Computed values

Within r2SCAN+rVV10, a surface O atom (bonded to 2 La, and to C of the adsorbate; 1.2 Å above the adsorbate-free surface's top heavy atom) beside reacted hexafluorobutadiene (split into 3 × F (on La) and C4F3 (on La and O)) on bare hexagonal La2O3(0001) (coverage 0.83 per nm²) (remark: other products may be lower) is found to have a shortest bond length O-La of 2.56 Å, a longest bond length O-La of 2.71 Å and a bond length O-C (to the adsorbate) of 1.26 Å.